Hf5Si4 in P6_3/mcm; r2SCAN; V/N 17.6 A^3/atom